Computed values

According to SevenNet-0 (machine-learned potential), the (010) facet of Mo$_{3}$W (Cmmm) (4.4 Å thick film) has an E$_{surf}$ of 2.48 J/m².